| Compound | Theory | Remark | 0 K thermochemical limit for the reaction [eV] |
|---|---|---|---|
| dissociative (e,2e) reaction of gas-phase RuF2Cl2 leading to neutral RuFCl2 and the F⁺ ion | B2GP-PLYP-D3(BJ)//ωB97X-D3(BJ) | not checked against measurements; a ground state's spin is unsure; an electronic state is unsure | 20.57 |